GGA-PBEsol run on Cd₄S₃Te [No. 166] (remark: doubtful) finished: density of states within about 0.4 eV of the Fermi level = 0.165 states/eV per atom
GGA-PBEsol run on HfTiSi4 [P21/m], neutral Hf vacancy, 24-atom cell finished: density of states within about 0.4 eV of the Fermi level = 0.300 states/eV per atom
GGA-PBE run on Pt₃IrSi₄ [No. 6], Ni dopant on an Ir site, sublattice concentration 1/4 finished: density of states within about 0.4 eV of the Fermi level = 0.237 states/eV per atom
GGA-PBE run on Hf3Ge2 [P4/mbm], As substituting for Ge, 1 in 12 finished: density of states within about 0.4 eV of the Fermi level = 0.604 states/eV per atom
GGA-PBEsol run on GaRu₃ [No. 194], neutral Ga antisite on the Ru site, calculated in a cell of 24 atoms finished: density of states within about 0.4 eV of the Fermi level = 1.258 states/eV per atom
LDA run on AlBNSb [No. 156], neutral Al monovacancy, calculated in a cell of 36 atoms finished: density of states within about 0.4 eV of the Fermi level = 0.104 states/eV per atom
GGA-PBE run on MoNbW₂Ge₂Si₆ [No. 6] finished: density of states within about 0.4 eV of the Fermi level = 0.234 states/eV per atom
GGA-PBE run on Pd₃Pt₃Si₂Ge [No. 174] finished: density of states within about 0.4 eV of the Fermi level = 0.195 states/eV per atom
PBE+D3(BJ) run on NbWO₄ [No. 187] (remark: doubtful) finished: density of states within about 0.4 eV of the Fermi level = 0.330 states/eV per atom
r²SCAN run on LiMg14Sn [Amm2], neutral Li-on-Mg antisite (site 7 of 7), 32-atom cell finished: density of states within about 0.4 eV of the Fermi level = 0.355 states/eV per atom
r²SCAN run on W₂Ta₂Ge₃Si₅ [No. 6], neutral Ta monovacancy (next to 3 Ge and 7 Si), calculated in a cell of 24 atoms finished: density of states within about 0.4 eV of the Fermi level = 0.299 states/eV per atom
GGA-PBE run on RhLiB₂ [No. 187], P dopant on a B site, sublattice concentration 1/12 (remark: doubtful: the average over energy may be far from the value at the Fermi level itself, and can even change the other way) finished: density of states within about 0.4 eV of the Fermi level = 0.361 states/eV per atom